Computed values

We ran band alignment (HSE06, as a correction to r2SCAN+rVV10) on the (0001) surface of Zn2P2Se6 in R-3 (against: water) and found that its height of the HSE06 conduction band edge above the water reduction level at pH 7 is 0.34 eV, its HSE06 driving force for water oxidation at pH 7 is 0.80 eV and its lower of the HER and OER driving forces at pH 7 for the most stable facet (HSE06) is 0.34 eV.
We ran band alignment (HSE06, as a correction to r2SCAN+rVV10) on Zn2P2SeS5(001) in P21/m (against: water) and found that its height of the HSE06 conduction band edge above the water reduction level at pH 7 is 0.62 eV, its HSE06 driving force for water oxidation at pH 7 is 1.18 eV and its lower of the HER and OER driving forces at pH 7 for the most stable facet (HSE06) is 0.62 eV.